1. free-standing (001) slab of monoclinic (P21/c) Hf0.5Zr0.5O2 with 6 cation layers, alternate Hf and Zr planes, 2×1 cell, no passivation, 1 Zn for Hf and 1 V_O per 53 Å² of cell area, dopants in the topmost cation layer of the face with the lower vacuum level before doping: r2SCAN on r2SCAN+rVV10 geometries (remark: not checked against measurements) E_sol relative to wurtzite ZnO (taken up) and monoclinic HfO2 (given off) -0.228 eV per Zn, change in the vacuum-level step ΔE_vac due to doping (high-E_vac minus low-E_vac surface, labeled before doping) 0.04 eV